Calculated properties

r2SCAN+U predicts that Ce3CmZr4O14 (R-3m, No. 166) has an average Ce Bader charge of 2.16 e, a Bader partial charge averaged over Cm sites of 2.16 e, an average Zr Bader charge of 2.68 e and an average O Bader charge of -1.38 e.
r2SCAN+rVV10 predicts that Au2Sb4Sr3Zn2 (P-3m1, No. 164) has an ε_2^inter(0.5 eV) of 8.6, an ε_2^inter(0.75 eV) of 4.4, an ε_2^inter(1 eV) of 3.9, an ε_2^inter(1.25 eV) of 3.6, an ε_2^inter(1.5 eV) of 3.7 and an ε_2^inter(2 eV) of 13.
r2SCAN gives NaSi6 (Cmcm) (remark: metallic, and in good metals electrons carry most of the heat) a K/G of 2.08, a longitudinal elastic wave velocity (v_l) of 7.51 km s⁻¹, a shear wave velocity of 4.06 km s⁻¹, an average elastic wave velocity v_m of 4.53 km s⁻¹, a characteristic Debye temperature Θ of 506 K and a minimum lattice thermal conductivity of 1.2 W/m·K.
r2SCAN gives Pr5Si2O8(SeO3)3F (P-1) an atomic volume of 14 Å³/atom.
r2SCAN+U gives Fe2F5·2H2O (C2/c, No. 15) an elastic modulus c44 of 27.4 GPa, an elastic modulus c55 of 32.1 GPa, an elastic modulus c66 of 30.8 GPa, an elastic modulus c15 of -12.1 GPa, an elastic modulus c25 of 0.3 GPa and an elastic modulus c35 of -10.6 GPa.
r2SCAN predicts that CuPdSn2Sr (I-4m2, No. 119) has an ε_2^inter(0.5 eV) of 42, an ε_2^inter(0.75 eV) of 15, an ε_2^inter(1 eV) of 13, an ε_2^inter(1.25 eV) of 11, an ε_2^inter(1.5 eV) of 10 and an ε_2^inter(2 eV) of 6.8.
r2SCAN gives ScOF (P41212) an E(VB) − E(VB−1) of 0.23 eV.
r2SCAN gives Cs2SnTe3O12 (R-3m) an average Cs Bader charge of 0.91 e, an average Sn Bader charge of 2.67 e, an average Te Bader charge of 3.51 e and an average O Bader charge of -1.25 e.
HSE06 predicts that Cs2NpO4 (I4/mmm) has a calculated minimum vertical gap between the valence and conduction bands of 3.33 eV.
r2SCAN gives neptunium-237 Mössbauer spectra of Ag2Br9Cs3Np (P-3m1, No. 164) an isomeric shift of Np referred to NpAl2 of 2 mm/s.
r2SCAN gives Hf3Ir5 (Cmmm, No. 65) a colour parameter L* of 78, a CIELAB a* of -1, a colour coordinate b* of 4 and a C*_ab of 4.
r2SCAN+U gives MoO6TiZr (Pc, No. 7) a Ti quadrupolar coupling constant C_Q (absolute value) of 13.9 MHz, a maximum titanium nuclear quadrupole resonance (NQR) frequency of 2.91 MHz, a principal EFG component V_zz at the Mo site of -10.7 ×10²¹ V/m², an electric field gradient asymmetry η at the molybdenum nucleus of 0.23, a Mo quadrupolar coupling constant C_Q (absolute value) of 5.70 MHz and a maximum molybdenum nuclear quadrupole resonance (NQR) frequency of 1.69 MHz.
r2SCAN predicts that RhYZn (P-62m, No. 189) has a density of electronic states at ε_F of 0.46 per eV per atom.
r2SCAN gives Ag2IrSc3 (Cmmm, No. 65) a width of the hyperbolic frequency range of 0.00 eV and an interband ε_2 averaged over 800–2500 nm of 26.
r2SCAN with spin–orbit coupling gives Sr2Cr2OSe2F2 (I4/mmm) a magnetic anisotropy constant K of 0.27 MJ/m³ and a MAE of 0.13 meV per magnetic atom.
r2SCAN gives MoW8 (I4/mmm, No. 139) a rigidity modulus of 157 GPa, a modulus of elasticity in tension of 405 GPa, a Poisson's ratio σ of 0.29, a ρ_calc of 18.2 g/cc, a bulk modulus of 315 GPa and an A^U of 0.04.
r2SCAN predicts that LaNiSb (P-6m2) has an ε_2^inter(0.5 eV) of 4.9, an ε_2^inter(0.75 eV) of 4.9, an ε_2^inter(1 eV) of 31, an ε_2^inter(1.25 eV) of 27, an ε_2^inter(1.5 eV) of 20 and an ε_2^inter(2 eV) of 11.
r2SCAN+rVV10 predicts that K2SeTe2Tl2 (C2/m, No. 12) has an occupied Te 5s band center relative to the Fermi level of -10.76 eV, a Te 5p electron count per atom (filled states) of 4.6, an occupied Te 5p band center relative to the Fermi level of -2.00 eV, a Se 4p electron count per atom (filled states) of 4.8 and an occupied Se 4p band center relative to the Fermi level of -2.09 eV.
r2SCAN+U gives Rb4NpPu3O12 (I4/mmm) a Np–O nearest-neighbor distance of 2.07 Å, a Pu–O nearest-neighbor distance of 2.08 Å and a Rb–O nearest-neighbor distance of 3.05 Å.
r2SCAN+rVV10 shifted to the HSE06 gap predicts that Br2I2MgNa2 (Cmmm, No. 65) has a real part of the refractive index for E ∥ a at 589 nm of 1.88, a refractive index for 589 nm light polarised parallel to the b-axis of 1.86 and an index of refraction for c-polarized light (589 nm) of 1.89.
r2SCAN+rVV10 predicts that GaSe4SnTl2 (C2, No. 5) has an enthalpy of formation of -0.5 eV atom⁻¹.
r2SCAN predicts that NiSb2Zr6 (P-62m, No. 189) has a Zr–Ni nearest-neighbor distance of 2.62 Å and a Zr–Sb nearest-neighbor distance of 3.00 Å.
r2SCAN+rVV10 predicts that C15H19NO2S (P-1, No. 2) has a CBM effective mass of 17.00 m₀.
r2SCAN+U predicts that AlCrTiO6 (P42nm) has an O 2p electron count per atom (filled states) of 4.9 and an occupied O 2p band center relative to the Fermi level of -3.35 eV.